DFT results

Ge0.875Sn0.125(001) 2×1, H-covered, strained to Ge, −1.9%, reaction H* + H* → H2(g) (recombinative desorption) at neighbouring atoms of two dimers in one row (Ge-H and Ge-H), 2.56 nm² simulation cell by rev-vdW-DF2//r2SCAN+rVV10 (remark: r2SCAN+rVV10 missed its lab check on barriers; one random arrangement of the alloy) → energy barrier 1.10 eV, reverse barrier height with respect to the products in their adsorbed state 0.15 eV
NiAl in Pm-3m, free-standing 0.74 nm thick (111) film, 9 atomic layers, both faces Al-terminated, with 7.1 H atoms/nm² adsorbed in an ordered layer on the top face by r2SCAN → relaxed interlayer distance between layers 1 and 2 from the top 0.617 Å, relaxed interlayer distance between layers 2 and 3 from the top 0.942 Å, relaxed interlayer distance between layers 3 and 4 from the top 0.821 Å
gas-phase dissociative electron attachment e⁻ + SiMe3(nBu) → SiMe2(nBu)⁻ + CH3 by B2GP-PLYP-D3(BJ)//ωB97X-D3(BJ) (remark: not checked against measurements) → minimum energy thermochemically required for the reaction at 0 K 3.01 eV
hafnium copper silicide (HfCuSi) in Pnma, DFT-r2SCAN optimised structure, b_0 < a_0 < c_0 by r2SCAN+SOC + Boltzmann transport with a constant mean free path (remark: not checked against measurements) → orbital MR (B ⊥ I, Bλ = 100 T nm, three-axis average) 2.0 %, orbital MR (B ⊥ I, Bλ = 1000 T nm, three-axis average) 52 %, ordinary (orbital) longitudinal magnetoresistance averaged over three axes at a field–mean-free-path product of 100 T nm 0.88 %, ordinary (orbital) longitudinal magnetoresistance averaged over three axes at a field–mean-free-path product of 1000 T nm 20 %
otherwise H-passivated 4H-SiC(11-20), reaction N2(g) → N2* (addition to dangling bonds; one N atom bonds to each site) at two top atoms that surface each other across a trough (bare Si and bare C), 1.07 nm² simulation cell by HSE06-D3(BJ)//r2SCAN+rVV10 (remark: not checked against measurements; one of the step's bonds has already formed) → E_ads of the unreacted molecule (negative = bound) -0.51 eV
surface reaction MoO2Cl2(ads) + Si(ads) → MoO2Cl(ads) + SiCl(ads) on Mo(110) bearing 16.9 preadsorbed Si per nm², periodic surface cell of 1.12 square nanometres by harmonic transition-state theory on RPBE//rev-vdW-DF2 (remark: the surface itself rearranges; the layer rearranges into a higher form than its reference, and a lower one may exist; a ligand has nearly left the adsorbed molecule) → log₁₀(k_1/s⁻¹), forward step, per site with θ = 1 for each adsorbed reactant, T = 200 °C 5.1, log₁₀(k_1/s⁻¹), forward step, per site with θ = 1 for each adsorbed reactant, T = 300 °C 6.4, log₁₀(k_1/s⁻¹), forward step, per site with θ = 1 for each adsorbed reactant, T = 400 °C 7.3
trisilylamine adsorbed on chlorinated monoclinic HfO2(-111), with 2.3 terminal Cl and 6.9 bridging Cl per nm², molecular adsorbate, areal density 0.76 nm⁻² by rev-vdW-DF2//r2SCAN+rVV10 (remark: not checked against measurements) → adsorption energy (negative if bound) -0.41 eV
polar o-phase (Pca21) ZrO2(001) capacitor with NiO2-terminated LaNiO3(001) top and bottom electrodes shorted together, 8 cation planes thick, cubic perovskite LaNiO3 strained to fit the film, abrupt single-domain model, polarization counted from cubic fluorite by r2SCAN+rVV10 (remark: not checked against measurements) → second in-plane principal strain ε_2 of the electrode lattice-matched to the film (tension positive) -5.7 %, first principal strain ε_1 of the electrode lattice-matched to the film (tension positive) -1.8 %
a-MoO3 with 4.1 OH/nm² (Mo native oxide model), reaction butanal → C4H7O* + H* (as an enolate), 1.46 nm² periodic slab model by r2SCAN+rVV10 (remark: one patch of a glass that a learned potential made) → QTAIM charge of the reacting Mo atom at the transition state 2.76 e, QTAIM charge of the reacting C atom at the transition state -0.13 e, QTAIM charge of the reacting H atom at the transition state 0.38 e
[Ce(C2O4)(H2O)6]2+ cation in aqueous media, square antiprismatic, singlet, ligand bound by 2 carboxyl O; ligand, in any protonation state: oxalate by ωB97M-V/SMD//B3LYP-D4 with no outer waters → HOMO energy -10.382 eV, LUMO energy level (E_LUMO, potentially a diffuse state) -2.816 eV, Gibbs energy of solvation in a continuum solvent -1177.1 kJ/mol, dipole moment (origin at the center of mass) 31.68 D
reaction Cr(CO)3(g) + e⁻ → Cr(CO)2⁻(g) + CO⁺(g) + e⁻ by r2SCAN-D4//ωB97X-D3(BJ) (remark: not checked against measurements; a ground state's spin is unsure) → minimum energy thermochemically required for the reaction at 0 K 14.49 eV
Ge-terminated Si(001)-(2×1), clean apart from the reaction site, with Ge as the top atomic layer, reaction GeH2* → Ge* + H2(g) (elimination from an adsorbed fragment; the group's H leaves with one of its own H atoms) bridging neighbouring atoms of two dimers in one row (Ge and Ge), 2.36 nm² simulation cell by HSE06-D3(BJ)//r2SCAN+rVV10 (remark: not checked against measurements; other bonds change too; the surface rearranged as it relaxed) → energy barrier 1.19 eV, reverse barrier height with respect to the products in their adsorbed state 0.98 eV
amorphous InGaZnO_x (In/Ga/Zn molar ratio 2/2/1), O atom (bonded to 1 In and 2 Ga; 2.63 Å from the defect) at interstitial H (charge -1; as H on metal; nearest metals In at 1.8 Å, In at 1.9 Å, Ga at 2.7 Å, Ga at 3.2 Å and In at 3.4 Å) by r2SCAN (remark: not checked against measurements; a learned potential made the glass; usually not the lowest form at this charge; without the cell's charged background, about 0.2 eV higher per unit of positive charge; with the core hole its sign may differ) → ΔE_B(O 1s, initial state) with respect to the pristine-film O average -0.69 eV, O 1s binding energy shift in the initial-state approximation, relative to the same atom without the defect -0.15 eV
Ir (iridium) in Fm-3m, sheared along [11-2] on (111), cell otherwise free to relax by r2SCAN → true (Cauchy) shear stress when sheared by 1.4% 2.94 GPa, true (Cauchy) shear stress when sheared by 3.5% 7.19 GPa, true (Cauchy) shear stress when sheared by 7% 13.4 GPa, true (Cauchy) shear stress when sheared by 10.5% 18.0 GPa
alpha-quartz silica in P3221, Zr-H pair (Zr(Si)–H(i)), charge 0, spin 1/2, about C1 symmetry, nucleus: Zr with 4 O at 1.93 to 2.19 Å, part of the defect and with the most spin by PBEsol on HSE06 geometries (remark: not checked against measurements; this charge is never the stable one; the sign means little, as η is near 1) → ⁹¹Zr quadrupole coupling constant C_Q 43.7 MHz
reaction H2* → 2 H* on Al-terminated Al3Ta(110) by r2SCAN+rVV10//rev-vdW-DF2 (remark: not checked against measurements) → ΔE_rxn (species adsorbed separately) 0.15 eV
anatase-phase TiO2 in which 1 Be and 1 W replace Ti atoms in a cell of 8 formula units, lowest in energy of the arrangements tried, cell shape and volume relaxed, space group P1 by r2SCAN+rVV10 (remark: not checked against measurements) → maximum atomic displacement of O relative to its ideal position 0.23 Å
bixbyite indium oxide in Ia-3, Bi at the In position (BiIn), lowest-energy configuration for each charge state by DD-r2SCAN (remark: not checked against measurements) → V_rel (q = 0) 9.4 Å³, min. slope of formation energy vs. (001) biaxial tensile strain across orientational variants of the defect, charge 0 -113 meV/%, (dE_f/dε_∥)_max over orientations, (001) biaxial strain, tension positive, q = 0 -101 meV/%, dE_f/dε for uniaxial stress ∥ [110] (ε > 0 in tension, q = 0, min. over orientations) -59 meV/%, dE_f/dε for uniaxial stress ∥ [110] (ε > 0 in tension, q = 0, max. over orientations) -10 meV/%
gas-phase ion-pair formation e⁻ + WF5(OEt) → WF5⁻ + OEt⁺ (rearranged) + e⁻ by r2SCAN-D4//ωB97X-D3(BJ) (remark: not checked against measurements) → minimum energy thermochemically required for the reaction at 0 K 8.40 eV
gas-phase reaction SnMe3(OCH2CF3) → SnMe3 + OCH2CF3 by CCSD(T)//PBE0-D3(BJ) (remark: not checked against measurements) → BDE at 298 K 375.2 kJ/mol
gas-phase reaction Li(OMe) → LiH + HCHO by PBE0-D3(BJ) (remark: not checked against measurements) → reaction enthalpy at 298 K 239.6 kJ/mol, reaction entropy at 298 K and 1 bar 137 J/(mol K)
gas-phase reaction BiMe2(NHMe) → BiMe2 + NHMe by PBE0-D3(BJ) (remark: not checked against measurements) → BDE at 298 K 195.6 kJ/mol, reaction entropy at 298 K and 1 bar 169 J/(mol K)
Nb3Al (triniobium aluminide) in Pm-3n, vacancy-mediated Nb self-diffusion jump, jump vector (0.5, 0, 0) in fractional coordinates, jump length 2.59 Å by RPBE + a wind-force scattering model (remark: the same calculation in r2SCAN missed its lab check; the lattice has imaginary phonons in one or more functionals; the calculated sign isn't robust; its sign is often wrong in transition metals) → electromigration wind-force coefficient K, Z*_wind × ρ, with j parallel to the jump vector (negative = force in the direction of electron flow) -42 μΩ cm
N-decorated coherent Rh(111)/Ru(0001) interface, solute coverage 1 atom per 0.75 nm², 1:1 coincidence cell, 0° rotation, Ru strained -0.6% and -0.6% by RPBE (remark: the same calculation in r2SCAN missed its lab check; an idealized interface, with no sites tried inside the Ru; the conductor would break within itself first) → solute-induced change in the work of separation per solute atom in the Rice-Wang model, solute on the Rh side after fracture (negative = embrittling) -2.04 eV
gas-phase dissociative electron attachment e⁻ + GeCl2(PMe3) → GeCl2⁻ + PMe3 by B2GP-PLYP-D3(BJ)//ωB97X-D3(BJ) (remark: not checked against measurements) → minimum energy thermochemically required for the reaction at 0 K -0.20 eV
rearranged, otherwise clean β-Ga2O3(010) slab with HCl adsorbed at an areal density of 2.9 nm⁻², in-plane supercell area: 1.37 nm2 by r2SCAN+rVV10 → Bader charge state (average net charge) of newly added H attached to 1 O 0.62 e, mean length of the H-O bonds formed by added H with O coordination number 1 0.964 Å
subsurface F_i in Al(111), F: 2.0 at./nm², strongest-binding site 2.15–4.3 Å deep by BEEF-vdW on rescaled rev-vdW-DF2 geometries (remark: the same calculation in rev-vdW-DF2 missed its lab check on pure metals; reference state: has an imaginary mode, so a lower structure may lie near) → energy difference ΔE with respect to F at the surface adsorption site 1.87 eV
interstitial Ni inside the layer in free-standing monolayer 2H-MoSe2 by dielectric-dependent range-separated hybrid r2SCAN (remark: a charge is only barely stable) → ground-state charge for electron chemical potential at midgap 0.00 e, most positive stable charge state 1 e, q_min (stable charge states) -1 e
amorphous InGaZnO4, Ga atom (bonded to 4 O; 3.25 Å from the defect) at interstitial H (charge +1; as a hydroxyl; nearest metals Zn at 2.4 Å, Zn at 2.5 Å, Zn at 2.6 Å, In at 2.7 Å and Zn at 2.9 Å) by r2SCAN (remark: such values missed their lab check; a learned potential made the glass; includes a lasting rearrangement of the glass) → ⁷¹Ga quadrupolar coupling constant C_Q 16.3 MHz, asymmetry parameter η of the electric field gradient tensor 0.86
model ruthenium native oxide, disordered RuO2 on Ru(0001), OH density 3.8 per nm², tetrakis(dimethylamido)hafnium adsorbed on a full inhibitor layer of acetic acid (bound by AcOH + OH* → C2H3O2* + H2O; 3.8 per nm²), less one molecule per cell,, lateral cell area 1.57 nm², under 10 Pa of gas by transition-state theory on r2SCAN+rVV10 (remark: not checked against measurements; a better pose may have been missed; one patch of a glass that a learned potential made; the reference layer relaxed to a lower form; with estimated vibrations) → log10(θ) at adsorption-desorption equilibrium for the intact molecule, 250 °C, reactions ignored -5.4
amorphous In-Ga oxide (In:Ga = 3:1), O atom (of a hydroxyl; neighbours Ga at 1.91 Å (which has 4 O), In at 2.22 Å (6 O), In at 2.27 Å (6 O); H at 0.994 Å; 0.99 Å from the defect) at interstitial H (charge +1; as a hydroxyl; nearest metals Ga at 2.3 Å, In at 2.6 Å, In at 2.8 Å, In at 3.0 Å and In at 3.0 Å), 1 eV broadening, energy scale calibrated to ZnO's measured peak by LAK with a full core hole on r2SCAN geometries (remark: such values missed their lab check; a learned potential made the glass) → onset energy of the oxygen K-edge NEXAFS spectrum at the 0.25 Mb level 534.01 eV, O K-edge absorption centroid position in the 528–548 eV window 539.81 eV, E_peak (O K-edge XAS, peak 1 of 2) 537.7 eV, hν at the 2nd of 2 O K-edge absorption maxima 539.8 eV
the second transition state in the aqueous cleavage of the Ge-Ge bond of GeHF2-GeH3 (a cluster model of germanium) by HF2⁻, 3 further explicit waters, etchant at 1 mol/L, associative path; at this point: Ge-F forms and 2 H transfers by B3LYP-D4/C-PCM → germanium–germanium separation along the bond to the leaving group 2.441 Å, imaginary frequency (absolute value) 484 cm-1, length of the partially formed Ge-F bond 2.078 Å, angle of the bond being formed to the leaving-group bond 88 °